Calculated properties

ωB97M-V/C-PCM//B3LYP-D4 run on oxidation of the Si–H bond in the silicon cluster model Si(SiH3)3–H by ClO⁻ in aqueous solution, 3 extra explicit H2O, [etchant] = 1 M, multistep oxidation pathway (remark: this method missed its lab check; the change with temperature is unreliable) finished: log10(k_Eyring/s⁻¹) per bond at 80 °C with 1 mol/L etchant = -2.9
ωB97M-V/C-PCM//B3LYP-D4 run on aqueous cleavage of the Hf-O bond of Hf(OH)3-OY(OH)2(H2O) (a cluster model of doped or mixed HfO2) by HF, plus 3 explicit H2O, etchant conc. 1 M, route beginning with attachment of the incoming group to the metal (remark: this method missed its lab check; the change with temperature is unreliable; the metal has fewer neighbors than in many solids, so may react far more easily than its film; the metal may hold too few waters; ωB97M-V's barriers on metals are below measured ones; forms with a further bridge, which can be much lower, were left out) finished: log10(k_Eyring/s⁻¹) per bond at 80 °C with 1 mol/L etchant = 2.6
DLPNO-CCSD(T)/CBS//B3LYP-D4 plus ωB97M-V/SMD solvation run on the aqueous cleavage of the Si-O bond of Si(OSiH3)2F-OSiH3 (a cluster model of SiO2) by water, 3 further explicit waters, in pure water, associative path (remark: this method missed its lab check; the change with temperature is unreliable) finished: log10 of the Eyring rate constant per bond (s⁻¹) in pure water at 80 °C = -1.0, log10 of the Eyring rate constant per bond (s⁻¹) in pure water at 160 °C = -0.3
LC-ωPBE-D3(BJ)/SMD//B3LYP-D4 run on hydrolysis of the Si–O bond in the SiO2 cluster model Si(OH)3-OSiH3 by H2O in aqueous solution, 1 further explicit water, in pure water, associative path (remark: this method missed its lab check; the change with temperature is unreliable) finished: log10 of the Eyring rate constant per bond (s⁻¹) in pure water at 80 °C = -5.2, log10 of the Eyring rate constant per bond (s⁻¹) in pure water at 160 °C = -3.5
DLPNO-CCSD(T)/CBS//B3LYP-D4 plus ωB97M-V/SMD solvation run on oxidative attack of aqueous HO2⁻ on the Ge–Si bond of the GeH2(SiH3)–SiH3 cluster model of SiGe, 1 further explicit water, etchant at 1 mol/L, multistep oxidation (remark: this method missed its lab check; the change with temperature is unreliable; with so few waters the separated reactants lie too high, so the etchant seems too reactive; ωB97M-V's barriers for Ge and SiGe are far above those from measured etch rates) finished: log10(k_Eyring/s⁻¹) per bond at 80 °C with 1 mol/L etchant = 7.0
LC-ωPBE-D3(BJ)/SMD//B3LYP-D4 run on the aqueous cleavage of the Si-N bond of Si(NH2)3-N(SiH3)2 (a cluster model of silicon nitride) by acid hydrolysis with H3O⁺, 3 further explicit waters, etchant at 1 mol/L, associative path (remark: this method missed its lab check; the change with temperature is unreliable; probably overstates the barrier, as another protonated group would leave first; ωB97M-V's Si-N barriers are far below those from measured etch rates) finished: log10(k_Eyring/s⁻¹) per bond at 80 °C with 1 mol/L etchant = 1.6, log10(k_Eyring/s⁻¹) per bond at 160 °C with 1 mol/L etchant = 3.4
ωB97M-V/C-PCM//B3LYP-D4 run on HF2⁻ attack on a Ge(OH)3-OGeH3 cluster representing GeO2 with Ge–O bond rupture in aqueous medium, plus 3 explicit H2O, etchant conc. 1 M, proceeding associatively (remark: this method missed its lab check; the change with temperature is unreliable) finished: log10(k_Eyring/s⁻¹) per bond at 80 °C with 1 mol/L etchant = 6.0
LC-ωPBE-D3(BJ)/SMD//B3LYP-D4 run on aqueous cleavage of the Si-O bond of Si(OH)3-OCH3 (a cluster model of deposited SiO2) by HF2⁻, plus 3 explicit H2O, etchant conc. 1 M, proceeding associatively (remark: this method missed its lab check; the change with temperature is unreliable) finished: log10(k_Eyring/s⁻¹) per bond at 80 °C with 1 mol/L etchant = 2.4
PBE0-D3(BJ)/SMD//B3LYP-D4 run on Ge–Si bond cleavage in GeF3-SiH3 (a cluster model of SiGe) by F⁻ in aqueous solution, plus 3 explicit H2O, etchant conc. 1 M, proceeding associatively (remark: this method missed its lab check; the change with temperature is unreliable; ωB97M-V's barriers for Ge and SiGe are far above those from measured etch rates) finished: log10(k_Eyring/s⁻¹) per bond at 80 °C with 1 mol/L etchant = -9.6
LC-ωPBE-D3(BJ)/SMD//B3LYP-D4 run on the aqueous cleavage of the Si-H bond of Si(BH3⁻)(SiH3)(OH)-H (a cluster model of silicon with boron) by HF, 3 further explicit waters, etchant at 1 mol/L, associative path (remark: this method missed its lab check; the change with temperature is unreliable) finished: log10(k_Eyring/s⁻¹) per bond at 80 °C with 1 mol/L etchant = -5.0
PBE0-D3(BJ)/SMD//B3LYP-D4 run on H2SO4-assisted hydrolysis of the Si–O bond in the SiO2 cluster model Si(OSiH3)2(OH)-OSiH3 in aqueous solution, microsolvated by 3 additional H2O, c(preassociated etchant) = 1 mol/L, associative path (remark: this method missed its lab check; the change with temperature is unreliable) finished: decadic logarithm of the Eyring–Polanyi rate per bond in s⁻¹ at 80 °C with the pre-formed etchant complex at 1 mol dm⁻³ = -0.3, decadic logarithm of the Eyring–Polanyi rate per bond in s⁻¹ at 160 °C with the pre-formed etchant complex at 1 mol dm⁻³ = 0.1
LC-ωPBE-D3(BJ)/SMD//B3LYP-D4 run on splitting of the Si–N linkage of Si(OSiH3)2(NH2)-NHSiH3 (a molecular model of silicon oxynitride) by a molecule of H3PO4 in aqueous media, plus 3 explicit H2O, etchant conc. 1 M, proceeding associatively (remark: this method missed its lab check; the change with temperature is unreliable; probably overstates the barrier, as another protonated group would leave first; ωB97M-V's Si-N barriers are far below those from measured etch rates) finished: log10(k_Eyring/s⁻¹) per bond at 80 °C with 1 mol/L etchant = 7.7, log10(k_Eyring/s⁻¹) per bond at 160 °C with 1 mol/L etchant = 6.5
PBE0-D3(BJ)/SMD//B3LYP-D4 run on aqueous cleavage of the Ge-Ge bond of GeH2(GeH3)-GeH3 (a cluster model of germanium) by F⁻ with NH4⁺, 1 M pre-complexed etchant, +3 explicit H2O, direct reaction, no adduct formed (remark: this method missed its lab check; the change with temperature is unreliable; ωB97M-V's barriers for Ge and SiGe are far above those from measured etch rates) finished: decadic logarithm of the Eyring–Polanyi rate per bond in s⁻¹ at 80 °C with the pre-formed etchant complex at 1 mol dm⁻³ = -11.9
r2SCAN-D4/SMD//B3LYP-D4 run on reaction GeH2(OH)-GeH3 + H2O (Ge-Ge cleavage, aqueous, Ge cluster model), microsolvated by 3 additional waters, in pure water, direct adduct-free channel (remark: this method missed its lab check; the change with temperature is unreliable; ωB97M-V's barriers for Ge and SiGe are far above those from measured etch rates) finished: log10 of the Eyring rate constant per bond (s⁻¹) in pure water at 80 °C = -8.8, log10 of the Eyring rate constant per bond (s⁻¹) in pure water at 160 °C = -6.2
LC-ωPBE-D3(BJ)/SMD//B3LYP-D4 run on reaction of HF with GeH(GeH3)2–SiH3 (model compound for SiGe) that cleaves the Ge–Si linkage in aqueous solution, extra explicit H2O: 3, etchant: 1 mol/L, pathway: direct, no adduct (remark: this method missed its lab check; the change with temperature is unreliable; ωB97M-V's barriers for Ge and SiGe are far above those from measured etch rates) finished: log10(k_Eyring/s⁻¹) per bond at 80 °C with 1 mol/L etchant = -18.2
LC-ωPBE-D3(BJ)/SMD//B3LYP-D4 run on Si–N bond cleavage by aqueous HF2⁻ in the silicon nitride cluster model Si(NH2)3-NHSi(NH2)3, plus 3 explicit H2O, etchant conc. 1 M, proceeding associatively (remark: this method missed its lab check; the change with temperature is unreliable; probably overstates the barrier, as another protonated group would leave first; ωB97M-V's Si-N barriers are far below those from measured etch rates) finished: log10(k_Eyring/s⁻¹) per bond at 80 °C with 1 mol/L etchant = 5.0
r2SCAN-D4/SMD//B3LYP-D4 run on reaction of H3O⁺(aq) with the Sc2O3 model cluster Sc(OH)2(H2O)-OSc(OH)2(H2O) that hydrolyzes the Sc–O bond, explicit solvation by 3 extra waters, 1 molar etchant, hydrolytic mechanism (remark: this method missed its lab check; the change with temperature is unreliable; the metal has fewer neighbors than in many solids, so may react far more easily than its film; the metal may hold too few waters; ωB97M-V's barriers on metals are below measured ones; forms with a further bridge, which can be much lower, were left out) finished: log10(k_Eyring/s⁻¹) per bond at 80 °C with 1 mol/L etchant = 4.4, log10(k_Eyring/s⁻¹) per bond at 160 °C with 1 mol/L etchant = 5.5
PBE0-D3(BJ)/SMD//B3LYP-D4 run on OH⁻-induced Si–C bond scission in SiF3–CH3 (low-k OSG cluster model) in aqueous solution, plus 3 explicit H2O, etchant conc. 1 M, proceeding associatively (remark: this method missed its lab check; the change with temperature is unreliable) finished: log10(k_Eyring/s⁻¹) per bond at 80 °C with 1 mol/L etchant = -7.3
LC-ωPBE-D3(BJ)/SMD//B3LYP-D4 run on the aqueous oxidation of the Ge-Ge bond of GeH(GeH3)2-GeH3 (a cluster model of germanium) by H2O2, 3 further explicit waters, etchant at 1 mol/L, one-step oxidation (remark: this method missed its lab check; the change with temperature is unreliable; B3LYP-D4 and ωB97M-V disagree, so the saddle may be misplaced; ωB97M-V's barriers for Ge and SiGe are far above those from measured etch rates) finished: log10(k_Eyring/s⁻¹) per bond at 80 °C with 1 mol/L etchant = -19.5
ωB97M-V/C-PCM//B3LYP-D4 run on F⁻ attack on Ge(OH)3-OH with Ge–O bond breaking in aqueous medium, plus 3 explicit H2O, etchant conc. 1 M, proceeding associatively (remark: this method missed its lab check; the change with temperature is unreliable) finished: log10(k_Eyring/s⁻¹) per bond at 80 °C with 1 mol/L etchant = 2.5
r2SCAN-D4/SMD//B3LYP-D4 run on the aqueous cleavage of the Si-O bond of Si(OH)3-OSi(OH)3 (a cluster model of SiO2) by water, 1 further explicit water, in pure water, associative path (remark: this method missed its lab check; the change with temperature is unreliable) finished: log10 of the Eyring rate constant per bond (s⁻¹) in pure water at 80 °C = -2.9, log10 of the Eyring rate constant per bond (s⁻¹) in pure water at 160 °C = -1.7
LC-ωPBE-D3(BJ)/SMD//B3LYP-D4 run on ethylenediamine-assisted reaction Si(OSiH3)F2-OSiH3 + H2O (aq, Si-O cleavage, SiO2 cluster model), plus 3 explicit H2O, etchant conc. 1 M, proceeding associatively (remark: this method missed its lab check; the change with temperature is unreliable) finished: log10(k_Eyring/s⁻¹) per bond at 80 °C with 1 mol/L etchant = 5.5
LC-ωPBE-D3(BJ)/SMD//B3LYP-D4 run on the aqueous cleavage of the B-O bond of B(OH)F-OSi(OH)3 (a cluster model of borosilicate glass) by HF with H3O⁺, 3 further explicit waters, etchant at 1 mol/L, its parts already together, associative path (remark: this method missed its lab check; the change with temperature is unreliable; rough, as its top isn't a saddle) finished: decadic logarithm of the Eyring–Polanyi rate per bond in s⁻¹ at 80 °C with the pre-formed etchant complex at 1 mol dm⁻³ = 5.3
ωB97M-V/C-PCM//B3LYP-D4 run on the aqueous cleavage of the W-O bond of WO2(OH)-OWO2OH (a cluster model of WO3) by HBr, 3 further explicit waters, etchant at 1 mol/L, its parts already together, a path on which the metal first binds the new group (remark: this method missed its lab check; the change with temperature is unreliable; the metal has fewer neighbors than in many solids, so may react far more easily than its film; the metal may hold too few waters; ωB97M-V's barriers on metals are below measured ones; forms with a further bridge, which can be much lower, were left out) finished: decadic logarithm of the Eyring–Polanyi rate per bond in s⁻¹ at 80 °C with the pre-formed etchant complex at 1 mol dm⁻³ = 6.2
PBE0-D3(BJ)/SMD//B3LYP-D4 run on aqueous oxidation of the Si-Si bond of SiH2(OH)-SiH2CH3 (a cluster model of carbon-doped silicon) by HO2⁻, 3 extra explicit H2O, [etchant] = 1 M, multistep oxidation pathway (remark: this method missed its lab check; the change with temperature is unreliable) finished: log10(k_Eyring/s⁻¹) per bond at 80 °C with 1 mol/L etchant = 7.1
ωB97M-V/C-PCM//B3LYP-D4 run on reaction in which H2O2 in water oxidizes the germanium–sulfur bond of the GeS2 model cluster GeH2(OH)-SGeH3, 3 extra explicit H2O, [etchant] = 1 M, multistep oxidation pathway (remark: this method missed its lab check; the change with temperature is unreliable; leaves out a competing branch in which the oxidant splits; B3LYP-D4 and ωB97M-V disagree, so the saddle may be misplaced; probably too high, as this functional overestimates saddles with a long O-O bond) finished: log10(k_Eyring/s⁻¹) per bond at 80 °C with 1 mol/L etchant = -13.0
ωB97M-V/C-PCM//B3LYP-D4 run on the aqueous cleavage of the Si-C bond of Si(OH)3-CH=CH2 (a cluster model of a low-k film, as made or after a plasma) by HF, 3 further explicit waters, etchant at 1 mol/L, associative path (remark: this method missed its lab check; the change with temperature is unreliable) finished: log10(k_Eyring/s⁻¹) per bond at 80 °C with 1 mol/L etchant = -9.9
ωB97M-V/C-PCM//B3LYP-D4 run on the aqueous cleavage of the Si-O bond of Si(OH)2-O in the ring Si(OH)2O(SiH2O)4 (a cluster model of SiO2) by HF with H3O⁺, 3 further explicit waters, etchant at 1 mol/L, its parts already together, associative path (remark: this method missed its lab check; the change with temperature is unreliable) finished: decadic logarithm of the Eyring–Polanyi rate per bond in s⁻¹ at 80 °C with the pre-formed etchant complex at 1 mol dm⁻³ = -0.3
r2SCAN-D4/SMD//B3LYP-D4 run on the aqueous oxidation of the Ge-H bond of Ge(GeH3)2(SiH3)-H (a cluster model of SiGe) by HO2⁻, 3 further explicit waters, etchant at 1 mol/L, one-step oxidation (remark: this method missed its lab check; the change with temperature is unreliable; B3LYP-D4 and ωB97M-V disagree, so the saddle may be misplaced; ωB97M-V's barriers for Ge and SiGe are far above those from measured etch rates) finished: log10(k_Eyring/s⁻¹) per bond at 80 °C with 1 mol/L etchant = 1.7
ωB97M-V/C-PCM//B3LYP-D4 run on Si–Si bond breaking by HF attack on SiH2(OH)-SiH2OH in water (cluster model for Si), plus 3 explicit H2O, etchant conc. 1 M, proceeding associatively (remark: this method missed its lab check; the change with temperature is unreliable) finished: log10(k_Eyring/s⁻¹) per bond at 80 °C with 1 mol/L etchant = 2.0
ωB97M-V/C-PCM//B3LYP-D4 run on aqueous cleavage of the Ta-N bond of TaO(OH)2-NHTaO(OH)2 (a cluster model of the oxidised surface of a nitride of Ta) by HO2⁻ (keeping its O-O bond), plus 3 explicit H2O, etchant conc. 1 M, route beginning with attachment of the incoming group to the metal (remark: this method missed its lab check; the change with temperature is unreliable; a lower path may exist; the metal has fewer neighbors than in many solids, so may react far more easily than its film; the metal may hold too few waters; ωB97M-V's barriers on metals are below measured ones; forms with a further bridge, which can be much lower, were left out) finished: log10(k_Eyring/s⁻¹) per bond at 80 °C with 1 mol/L etchant = 3.3
LC-ωPBE-D3(BJ)/SMD//B3LYP-D4 run on oxidative attack of aqueous HO2⁻ on the Si–Ge bond of the SiH(GeH3)2–GeH3 cluster model of SiGe, 3 extra explicit H2O, [etchant] = 1 M, multistep oxidation pathway (remark: this method missed its lab check; the change with temperature is unreliable; ωB97M-V's barriers for Ge and SiGe are far above those from measured etch rates) finished: log10(k_Eyring/s⁻¹) per bond at 80 °C with 1 mol/L etchant = -2.3